Computed values

Calculations on a Co atom (bonded to 3 C and N, and to Si of the surface) of intact adsorbed Co(CO)3(NO) on bare CoSi2(111), ending in a Si-Co-Si trilayer (coverage 0.91 per nm²) with RPBE ΔSCF on r2SCAN+rVV10 geometries (remark: its lab check passed, but had no case like this; at best metastable, as a reacted form is lower; less sure for a transition metal in a compound) yield a Co 2p3/2 CLS relative to the substrate component of 1.24 eV. With r2SCAN, we obtain for a N dopant on an O site in rhombohedral LaAlO₃ (R-3c) (in the q = -1 charge state) (remark: such values missed their lab check, which had only other elements) a mean initial-state Al 2p binding energy shift of 2 atoms at 1.9 Å from the defect centre, relative to the pristine crystal of -0.45 eV, an initial-state La 3d core-level shift ΔEB with respect to the perfect crystal for the atom at 2.5 Å from the defect centre of -0.47 eV, a mean initial-state La 3d binding energy shift of 2 atoms at 2.6 Å from the defect centre, relative to the pristine crystal of -0.33 eV and an initial-state La 3d core-level shift ΔEB with respect to the perfect crystal for the atom at 2.8 Å from the defect centre of -0.22 eV. Calculations on the oxidation of the Si–H bond in the silicon cluster model Si(SiH₃)₃–H by aqueous HOCl (oxidation in a single elementary step, 1 molar etchant, 3 more waters included explicitly) with ωB97M-V/SMD//B3LYP-D4 (remark: this method missed its lab check) yield a relative Gibbs energy of the pre-reactive complex (25 °C, separated reactants as zero) of 28.2 kJ/mol, a Gibbs energy of the transition state relative to the separated reactants (Si-O forms, H-O forms, Si-H breaks, O-Cl breaks and 2 H transfers, 25 °C) of 146.9 kJ/mol and a Gibbs free energy of the product complex relative to the separated reactants at 25 °C of -311.1 kJ/mol. With r2SCAN-D4/SMD//B3LYP-D4 with no outer waters, we obtain for the aqueous half-reaction [RuO2(OH)(H2O)2]⁺ + H2O + 2 H⁺ + 2 e⁻ ⇌ [Ru(OH)3(H2O)3]⁺ (remark: the same calculation in ωB97M-V/SMD missed its lab check; the method's mean absolute error on like measurements is 0.26 V; a closed shell was kept, though an open one is lower) a standard reduction potential vs. SHE of 0.91 V. Calculations on H in an interstitial position in 3C-SiC (3C polytype, charge 0, spin 1/2, about Cs symmetry, nucleus: Si with 4 C at 1.87 to 1.90 Å, 2.71 Å from the atom with the most spin, mean of 3 alike) with r2SCAN on HSE06 geometries (remark: this charge is never the stable one; the cell is far too small for this state; the isotropic part lacks core polarization) yield a ²⁹Si isotropic hf coupling (Axx + Ayy + Azz)/3 of -6.11 MHz and an anisotropic part b of the silicon-29 hyperfine interaction (where A∥ = a + 2b) of -0.57 MHz. Calculations on LiHg3 (P63/mmc) (r2SCAN structure) with r2SCAN yield an average Fermi velocity of 11.6 ×10⁵ m/s. With r2SCAN + T-matrix and Boltzmann transport, we obtain for Mg in an interstitial position in w-AlN (charge state +2, free-carrier scattering neglected, defect concentration 1 × 10²⁰ cm⁻³, directionally averaged) (remark: this method missed its lab check on dopants that give free carriers; the defect's scattering is probably a little low) a suppression of the phonon thermal conductivity at 300 K of 46 % and a thermal resistivity increment ΔW (300 K) of 2.5 m K/kW. With HSE06 on r2SCAN geometries, we obtain for an O atom (bonded to 1 In and 2 Ga; 3.63 Å from the defect) at interstitial H (charge -1; as a hydroxyl; nearest metals Ga at 2.3 Å, Ga at 2.4 Å, In at 2.6 Å, Ga at 2.8 Å and Ga at 3.0 Å) in amorphous indium gallium oxide with an atomic In:Ga ratio of 1:5 (remark: such values missed their lab check; a learned potential made the glass; metals trap two of the electrons, and in HSE06 such forms are almost never as stable as charge +1) a ¹⁷O quadrupole coupling constant (C_Q) of 6.53 MHz. Calculations on initially clean RuAl(110) after adsorption of 8.0 N atoms per nm² (A = 1.00 nm² per surface cell) with r2SCAN+rVV10 (remark: from a provisional projection; r2SCAN+rVV10's magnetism here may be an artefact; this coverage is unstable against its neighbours, or a lower structure was missed) yield a mean ICOHP of the intact Al–Ru back bonds before modification, for surface Al bonded to 2 N of the added atoms of -1.89 eV and a final-state average ICOHP of the unbroken back bonds to Ru of surface Al atoms having 2 added N neighbors of -1.35 eV. Calculations on the surface reaction Ti(CH₃CH(CH₂)CH₃)Br₃(ads) → TiBr₃(ads) + CH₃CH(CH₂)CH₃(ads) on Al-terminated γ-TiAl(110) with r2SCAN+rVV10//rev-vdW-DF2 (remark: the same calculation in rev-vdW-DF2 missed its lab check; the slab's lower magnetic state isn't used) yield an activation energy from the adsorbed reactant of 0.44 eV. With harmonic transition-state theory on rev-vdW-DF2, we obtain for the reaction Co(NO)* → Co* + NO* on Al/Co-terminated CoAl(110) (remark: this method missed its lab check on barriers; the program warned about an electronic state; the saddle has no imaginary mode on a rigid slab; an earlier saddle may be higher) a log10 of the backward rate constant in site⁻¹ s⁻¹ at 300 °C and unit coverages of 9.7. With PBE0-D3(BJ) on r2SCAN+rVV10 geometries, we obtain for one He atom in a-Al₃O₃N (most stable location in one simulation box, center-to-nearest-atom distance in undisturbed glass: 2.26 Å, shortest contact: He···O 2.35 Å) (remark: not checked against measurements; a learned potential made the glass) a ΔE_sol (free gas → dissolved state, negative if exothermic) of 0.32 eV. With ωB97M-V//ωB97X-D3(BJ), we obtain for the gas-phase dissociative electron attachment e⁻ + Si(OMe)3(O2CH) → Si(OMe)2(O2CH) + OCH3⁻ (remark: not checked against measurements) a thermodynamic threshold energy at 0 K of 3.52 eV. Calculations on AlH3(NMe3) adsorbed on bare Rh(111) (molecular adsorption, coverage 1.01 nm⁻²) with vdW-DF2 (remark: partly dissociated, with a bond stretched by over 18%) yield a shortest bond length between an Al atom of the adsorbate and an Rh atom of the surface of 2.43 Å. Calculations on the reaction Ru(C6H6)(chd)* → Ru(C6H6)* + chd* on Ru(0001) precovered with 7.5 O per nm² (1.59 nm² cell, chd: 1,3-cyclohexadiene) with RPBE//rev-vdW-DF2 (remark: the clean surface's value is doubtful; it binds differently on the clean surface) yield a ΔΔE_TS (covered − clean, each vs. gas phase) of 2.47 eV. With ωB97M-V//ωB97X-D3(BJ), we obtain for the reaction BCl₂(AsH₃)(g) + e⁻ → BCl(AsH₃)⁺(g) + Cl(g) + 2e⁻ (remark: not checked against measurements) a thermodynamic threshold energy at 0 K of 11.13 eV.